Calculated properties

r2SCAN meta-GGA gives PbSnCd2Se4 (R3m) (remark: doubtful: the gap is so narrow that the bands may be inverted) a reciprocal of the direction-averaged inverse hole effective mass of 0.395 m_e.